DFT results

Compound & System & Theory & Remark & Result \\
\hline
H/Si(111) & reaction SiH3(g) + H* → SiH4(g) (abstraction by a radical) at a surface Si atom, 1.15 nm² supercell & HSE06-D3(BJ)//r2SCAN+rVV10 & not checked against measurements & energy of adsorption of the unreacted species (exothermic taken as negative) -0.25 eV; reaction energy from separated reactants to separated products -0.56 eV; energy of reaction with all products still adsorbed, relative to the isolated reactants -0.78 eV; ΔE for desorption of the volatile product 0.23 eV \\
α-cristobalite SiO2(101) at a single-silanol coverage of 4.9 groups/nm² & etch step (*O)3Hf(OH) + HF(g) → (*O)3HfF + H2O(g) (HF replacing OH; Hf in place of the reacting Si atom), 1.63 nm² surface cell & rev-vdW-DF2//r2SCAN+rVV10 & not checked against measurements; a lower adsorbed state, with the proton already passed, may exist & adsorption energy of the pre-reaction complex (negative if exothermic) -0.66 eV \\